Simulation summary

At the BEEF-vdW, on RPBE's structures level, AgAuS(1 1 0) (P4_122) (remark: relaxed again to a volume 9% larger than its try's) shows a BEEF-vdW-computed energy of adsorption for CO of -0.52 eV.